r2SCAN+rVV10+SOC predicts that tetragonal CoPtNi2Si4 in #107 ((001) biaxial strain, ε = +1.2%) has a density of states N(E) averaged over approximately EF ± 0.2 eV of 0.293 states/eV per atom, a ΔE vs. the undeformed cell of 3.296 meV atom⁻¹ and a mean in-plane normal stress in the tension-positive convention of 3.646 GPa.

PBEsol gives trigonal Ca2Ni3 in #164 a density of 3.922 g/cm3, an average nearest-neighbor distance ⟨dNN⟩ of 2.447 Å, an a-axis lattice constant of 3.978 Å, a c-axis length of 7.916 Å and a mean first-shell distance ⟨R⟩ for the Ca site of 2.624 Å.

PBEsol predicts that rhombohedral InSiP in #160 (remark: doubtful) has a one-third of the trace of the high-frequency dielectric tensor of 12.05 and a polarization-averaged long-wavelength refractive index of 3.472.

LAK predicts that hexagonal Cu6SbSn in #187 (remark: doubtful: it includes the strain energy of another functional's geometry) has a formation enthalpy of 0.09 eV/atom.

mBEEF gives rhombohedral MnH12TeO9 in #146 (under 3 GPa) a net magnetic moment μ of 0.22 μB per atom.

PBEsol predicts that tetragonal Ti4W5 in #139 has an incompressibility of 206 GPa.

WC predicts that orthorhombic Tl2PdF3Cl in #38 has a lowest zone-centre optic mode frequency (negative when imaginary) of 32.64 cm^-1.

PBEsol gives orthorhombic In2AlP3 in #63 a mean atomic volume of 19.0 Å³/atom.

r2SCAN+D3(BJ) gives orthorhombic TaZr2Ru4Ge2Si2 in #71 a formation enthalpy of -0.67 eV/atom.

PBEsol gives hexagonal LaAgO2 in #194 a density of 6.122 g/cm3, an average nearest-neighbor distance ⟨dNN⟩ of 2.115 Å, an a-axis lattice constant of 3.795 Å, a c-axis length of 12.12 Å and a mean distance between the lanthanum site and the 6 closest atoms of 2.416 Å.

r2SCAN+D3(BJ) predicts that TeSe3O8 in Pm (+2% uniaxial strain along [010]) has a theoretical smallest valence-to-conduction band gap at the same k-point of 3.924 eV.

HSE06 gives monoclinic Al5Ga3Sb4As4 in #8 an effective mass of electrons of 0.20 mₑ.

r2SCAN predicts that Ta2AlC MAX phase in #194 has an elastic stiffness coefficient c33 of 350.3 GPa, an elastic stiffness coefficient c44 of 163.5 GPa, a ν (Hill average) of 0.242, a polycrystalline P-wave velocity of 5.714 km s⁻¹, a transverse sound velocity vt of the polycrystalline aggregate of 3.333 km s⁻¹ and a θD^el of 453.9 K. Measurements on it find a Poisson's ratio of 0.2 (211 MAX phase), a longitudinal speed of sound of 5350 m/s (211 MAX phase), a transverse speed of sound of 3250 m/s (211 MAX phase) and a Debye temperature of 326 K (211 MAX phase, calorimetric).

PBEsol+DMFT gives orthorhombic MoO2 in #60 a maximum long-time d-shell magnetic moment in the paramagnetic phase of 0.147 Bohr magnetons, a largest instantaneous d-shell magnetic moment of 1.609 Bohr magnetons and an effective mass enhancement of 1.168.

r2SCAN gives RbKCdO2 in I4mm (-3% biaxial strain in the (001) plane) a reciprocal of the direction-averaged inverse hole effective mass of 1.996 mₑ, a median ħω of optical transitions of 5.951 eV, a ΔE vs. the undeformed cell of 6.353 meV atom⁻¹ and a mean in-plane normal stress in the tension-positive convention of -1.404 GPa.

SevenNet-l3i5 (machine-learned potential) predicts that cubic YPtAu4 in #216 has a formation enthalpy of -0.41 eV/atom.